DFT results

crystal, case, theory, remark, result
formation of SiH3(NH2) and SiH(OH)(NH2)2 from SiH(NH2)2(NHSiH3) and H2O in aqueous solution, "undissociated molecules at 1 mol/L in pure water, no explicit solvent", r²SCAN-D4/SMD//B3LYP-D4, checked against only a few measurements, Gibbs energy of reaction at 25 °C -42.8 kJ/mol
reduced-density amorphous InGaZnO4 (ρ = 5.24 g cm⁻³), "Ga atom (bonded to 4 O; 3.47 Å from the defect) at an O vacancy (charge 0; the missing O was bonded to 1 In, 1 Ga and 1 Zn; nearest metals Ga at 1.5 Å, Zn at 1.7 Å, In at 2.3 Å, Zn at 3.0 Å and Zn at 3.2 Å)", LAK on r²SCAN geometries, such values missed their lab check; a learned potential made the glass; the structure isn't a minimum in HSE06, quadrupole coupling C_Q of ⁷¹Ga 11.4 MHz